DFT results

TlBiF4 (space group P21/m) | PBE0 | energy of formation -2.25 eV/atom
ZnInAsTe (space group R3m) | DD-r2SCANH with spin-orbit coupling | calculated band gap 0.92 eV
Mo13O33 (space group C2, No. 5) | DFT-HSE06 | density 4.92 g/cm³
BiLi3O4 (space group Pmn2_1, No. 31) | DFT-r2SCAN | energy of formation -1.64 eV/atom
Ti3W2MoB4 (space group Amm2) | DFT-r2SCAN | bulk modulus 267 GPa
rock-salt CdS (space group Fm-3m, No. 225) | HSE06+D3 | energy of formation -0.70 eV/atom; vs experiment: CdS (P63mc): formation enthalpy = -144 kJ/mol, or -0.746 eV/atom (298 K)
Pd2Ta3(10-11) surface (space group R-3m, No. 166) | r2SCAN+rVV10 | work function 4.50 eV
AlGaP2 (space group P-4m2, No. 115) | Boltzmann equation in r2SCAN+rVV10 | share of the lattice thermal conductivity that is tunnelling between modes at 300 K by the Boltzmann equation in r2SCAN 0.09 % | ratio of the best direction's lattice thermal conductivity to the worst's at 300 K by the Boltzmann equation in r2SCAN 1.30 | lattice thermal conductivity in its worst direction at 300 K by the Boltzmann equation in r2SCAN 44.71 W/(m K) | mean width of the phonons, as a share of their frequency, in r2SCAN with dispersion forces at 300 K 0.5 % | mean lattice thermal conductivity at 300 K by the Boltzmann equation in r2SCAN 53.68 W/(m K)
Ga4PtNi3 (space group R3, No. 146) | DFT-r2SCAN | bulk modulus 169 GPa
CuMn2(PO4)3 (space group P-1) | DFT-r2SCAN | density 3.66 g/cm³ | energy above competing phases 46 meV/atom | cohesive energy 5.09 eV/atom
Cu3Pd2Tb(0001) surface (space group P6/mmm, No. 191) | DFT-r2SCAN | surface energy 1.52 J/m2
Ga4In2O9 (space group P-3c1, No. 165) | DFT-r2SCAN | energy of formation -1.95 eV/atom
Y4SiSe3 (space group I4/mmm, No. 139) | r2SCAN, from the Fermi surface | mean plasma frequency 4.27 eV
CsCl-type RuSi(211) surface (space group Pm-3m, No. 221) | DFT-r2SCAN | work function 4.83 eV
V2AlC MAX phase (space group P63/mmc) | linear response in r2SCAN | electron-phonon coupling λ 0.35
Sb2Te2S (space group R-3m, No. 166) | an independent-particle absorption spectrum (r2SCAN+rVV10, shifted to G0W0's gap) | long-wave birefringence by independent particles 0.599 | spread of the onset of absorption between polarisations 0.15 eV | long-wave refractive index by independent particles 4.98 | electronic permittivity by independent particles 24.81 | limiting solar efficiency of a film 100 nm thick 9.5 % | calculated height of the onset of absorption above the band gap 0.37 eV
SnPt2Y (space group P6_3/mmc, No. 194) | DFT-PBEsol | shear modulus 55 GPa | Young's modulus 146 GPa
Zn2Ti3O (space group P4_132, No. 213) | DFT-r2SCAN | mean linear thermal expansion at 300 K in the full quasi-harmonic approximation by r2SCAN 10.6 10⁻⁶/K | share of the positive part of the expansion at 300 K that modes with a negative Grüneisen parameter cancel, by r2SCAN 0.00 %
Mo4Sr7O19 (space group C2/m, No. 12) | r2SCANh, of the electrons alone, at long wavelengths | birefringence 0.093 | refractive index 2.088
Ga2Ni21B6 (space group Fm-3m, No. 225) | DFT-r2SCAN | energy of formation -0.29 eV/atom
Ti4HfSe10 (space group P-3m1, No. 164) | r2SCAN+D4 | energy of formation -1.34 eV/atom
SnZrGe (space group Cmcm, No. 63) | Ziman's formula (on r2SCAN's electron-phonon coupling, with PBEsol's spin-orbit correction) | rise of the phonon-limited resistivity with temperature at 300 K in r2SCAN, with any correction for spin-orbit coupling 0.358 % per K
Zn2Ba3P4 (space group C2/m, No. 12) | r2SCAN+rVV10 | energy of formation -1.03 eV/atom
AgBa6O2(100) surface (space group C2/c, No. 15) | DFT-r2SCAN | surface energy 0.21 J/m2
ZnCd2Hg2Te5 (space group I-4m2, No. 119) | DFT-HSE06 | calculated band gap 0.87 eV
AlFe4(310) surface (space group I4/m, No. 87) | DFT-r2SCAN | work function 4.28 eV
Au4Ag2Sr (space group I4/mmm, No. 139) | DFT-r2SCAN | net moment 0.00 μB/atom
HfCa6S8 (space group Fm-3m, No. 225) | DFT-HSE06 | calculated least direct gap 3.29 eV
CuAu-ordered Ga2SbAs, element: Sb | PBEsol, harmonic | root-mean-square displacement of Sb along one axis at 298 K by PBEsol 0.0979 Å
Zn3Ni4Ti (space group Pmma, No. 51) | G0W0 from r2SCAN | lifetime of electrons at 2 eV by G0W0 4.9 fs | inelastic mean free path of electrons at 2 eV by G0W0 1.4 nm | inelastic mean free path of electrons at 5 eV by G0W0 1.1 nm | lifetime of holes at 2 eV by G0W0 4.3 fs | inelastic mean free path of holes at 2 eV by G0W0 0.4 nm
Ti3FeBaNa2KSi4O18 (space group P1, No. 1) | r2SCAN+U | largest longitudinal piezoelectric strain coefficient 3.6 pC/N | largest longitudinal piezoelectric stress coefficient 0.35 C/m² | largest transverse coefficient e31,f of a clamped film 0.37 C/m² | hydrostatic piezoelectric coefficient 1.8 pC/N | largest piezoelectric shear coefficient 7.73 pC/N
Mg2Li7 (space group P-31m, No. 162) | DFT-r2SCAN | phonon-limited resistivity at 300 K along the best direction in r2SCAN, with any correction for spin-orbit coupling 11.47 μΩ cm